DFT results

Ra₃In₂O₅Cl₂ (I4/mmm), at a temperature of 300 K by r2SCAN → lattice thermal conductivity (a) 2.9 W/(m K), lattice thermal conductivity (b) 2.9 W/(m K), lattice thermal conductivity (c) 0.96 W/(m K)
Ca4N2S (Cmcm), holes by HSE06 with spin–orbit coupling → Seebeck coefficient at 900 K (doping 1e+18 per cm³) 742 μV/K, Seebeck coefficient at 900 K (doping 1e+19 per cm³) 544 μV/K, Seebeck coefficient at 900 K (doping 1e+20 per cm³) 347 μV/K, Seebeck coefficient at 900 K (doping 1e+21 per cm³) 160 μV/K
Ba₄Co₆F₁₉ (C2) by r2SCAN+U → rms displacement at 298 K (Ba, a) 0.091 Å, rms displacement at 298 K (Ba, b) 0.093 Å, rms displacement at 298 K (Ba, c) 0.090 Å, rms displacement at 298 K (Co, a) 0.090 Å, rms displacement at 298 K (Co, b) 0.094 Å, rms displacement at 298 K (Co, c) 0.091 Å
BiInTeO₆ (P3̄1c) by r2SCAN → electronic permittivity 4.75, ionic permittivity 20.2, refractive index 2.18, birefringence 0.042, reflectance below the gap 0.138, electronic polarisability 16.5 Å³ per formula unit
La₃(TeO₆)(BO₃) (P6₃), free holes by r2SCAN with spin–orbit coupling (remark: The holes are so heavy that they may hop rather than move in bands, which the calculation assumes) → Seebeck coefficient at 900 K (doping 1e+18 per cm³) 890 μV/K, Seebeck coefficient at 900 K (doping 1e+19 per cm³) 691 μV/K, Seebeck coefficient at 900 K (doping 1e+20 per cm³) 493 μV/K, Seebeck coefficient at 900 K (doping 1e+21 per cm³) 295 μV/K
Ti4GeSi3 (P21/m) by r2SCAN → mean linear thermal expansion (100 K) 3.6 ppm/K, mean linear thermal expansion (200 K) 7.2 ppm/K, mean linear thermal expansion (300 K) 8.6 ppm/K, mean linear thermal expansion (400 K) 9.2 ppm/K, mean linear thermal expansion (500 K) 9.5 ppm/K, mean linear thermal expansion (700 K) 9.8 ppm/K
CaGe(SO4)3 (R3c) by r2SCAN → static permittivity 6.3
SrBiO2Br (Cmcm) by r2SCAN → vibrational free energy (50 K) 40 meV/atom, vibrational free energy (100 K) 36 meV/atom, vibrational free energy (200 K) 16 meV/atom, vibrational free energy (298 K) -13 meV/atom, vibrational free energy (600 K) -142 meV/atom, vibrational free energy (1000 K) -372 meV/atom
MgCdGe₂P₄ (I4̄) by r2SCAN → rms displacement along one axis at 0 K (Mg) 0.060 Å, rms displacement along one axis at 0 K (Cd) 0.044 Å, rms displacement along one axis at 0 K (Ge) 0.041 Å, rms displacement along one axis at 0 K (P) 0.049 Å
BaSr₂Sc₂O₆ (I4/mmm), free holes by r2SCAN with spin–orbit coupling → Seebeck coefficient at 600 K (doping 1e+18 per cm³) 691 μV/K, Seebeck coefficient at 600 K (doping 1e+19 per cm³) 493 μV/K, Seebeck coefficient at 600 K (doping 1e+20 per cm³) 299 μV/K, Seebeck coefficient at 600 K (doping 1e+21 per cm³) 127 μV/K
Ni₅Al₃ (Cmmm) by r2SCAN → plasma energy 4.1 eV, root mean square Fermi speed 0.40 ×10⁶ m/s, coupling weighted logarithmic mean phonon energy 21 meV, coupling weighted root mean square phonon energy 25 meV, lambda times mean square phonon energy 120 meV², phonon energy below which half of lambda lies 22 meV
AgMg₂AlSe₄ (I4̄2m) by r2SCAN+rVV10 and r2SCAN → largest shear thickness coupling k2 3.5 %, largest clamped film e31f 0.25 C/m², largest harvesting figure 1.0 GPa
Ba₂LaSbO₆ (Pn3̄) by r2SCAN (remark: has imaginary modes; without LO-TO splitting) → top optical phonon 735 cm⁻¹
CaMnCoGe2 (I-4m2) by PBEsol → current weighted mean free path at 300 K 8.6 nm, currents spin polarisation towards the majority 39 %
MgGaF₅ (C222₁) by r2SCAN → largest Pockels coefficient 0.56 pm/V, largest n3r 1.73 pm/V, largest n3r over the permittivity along the field 0.27 pm/V
AgAlCl5 (C2/c), at 300 K by r2SCAN+rVV10 → median speed (heat carriers along the worst direction) 1.2 km/s, median lifetime (heat carriers along the worst direction) 2.5 ps
TeSe₅ (C2) by r2SCAN+rVV10 and r2SCAN → strongest Raman line 210 cm-1, strongest Raman line percent of area 42, strongest Raman line efficiency 81000 ×10⁻⁹ per cm per sr, total Raman efficiency 190000 ×10⁻⁹ per cm per sr, mean electronic permittivity 12.86
SrNiF₆ (R3̄m), free holes by r2SCAN+U with spin–orbit coupling → highest power factor over relaxation time (300 K) 10 ×10¹⁰ W/(m K² s), highest power factor over relaxation time (600 K) 21 ×10¹⁰ W/(m K² s), highest power factor over relaxation time (900 K) 25 ×10¹⁰ W/(m K² s)
KTbS₂ (R3̄m), free holes by HSE06 → Seebeck coefficient at 900 K (doping 1e+18 per cm³) 716 μV/K, Seebeck coefficient at 900 K (doping 1e+19 per cm³) 518 μV/K, Seebeck coefficient at 900 K (doping 1e+20 per cm³) 323 μV/K, Seebeck coefficient at 900 K (doping 1e+21 per cm³) 153 μV/K
BaAlSi4O3N5 (Cmc21) by r2SCAN → mean phonon frequency (Ba) 80 cm-1, mean phonon frequency (Al) 477 cm-1, mean phonon frequency (Si) 552 cm-1, mean phonon frequency (O) 498 cm-1, mean phonon frequency (N) 651 cm-1
Na₂ZnV₂O₇ (P4̄2₁m), free holes by r2SCAN with spin–orbit coupling → Seebeck coefficient at 300 K (doping 1e+18 per cm³) 696 μV/K, Seebeck coefficient at 300 K (doping 1e+19 per cm³) 498 μV/K, Seebeck coefficient at 300 K (doping 1e+20 per cm³) 301 μV/K, Seebeck coefficient at 300 K (doping 1e+21 per cm³) 119 μV/K
Sr3AlHO4 (I4/mcm), electrons by r2SCAN with spin–orbit coupling → Seebeck coefficient at 600 K (doping 1e+18 per cm³) -734 μV/K, Seebeck coefficient at 600 K (doping 1e+19 per cm³) -536 μV/K, Seebeck coefficient at 600 K (doping 1e+20 per cm³) -341 μV/K, Seebeck coefficient at 600 K (doping 1e+21 per cm³) -160 μV/K
CaAl₂O(BO₃)₂ (R3̄c) by r2SCAN → mean linear thermal expansion (100 K) -2.1 ppm/K, mean linear thermal expansion (200 K) -1.0 ppm/K, mean linear thermal expansion (300 K) 0.0 ppm/K, mean linear thermal expansion (400 K) 0.6 ppm/K, mean linear thermal expansion (500 K) 1.1 ppm/K, mean linear thermal expansion (700 K) 1.7 ppm/K
Y₂O₂(O₂) (C2/m), at a temperature of 600 K by r2SCAN → lattice thermal conductivity 8.0 W/(m K), isotopically pure lattice thermal conductivity 8.0 W/(m K), lattice thermal conductivity in 100 nm grains 6.1 W/(m K), lattice thermal diffusivity 2.7 mm²/s, isochoric heat capacity 3.01 MJ/(m³ K), heat capacity weighted anharmonic linewidth percent of frequency 3.0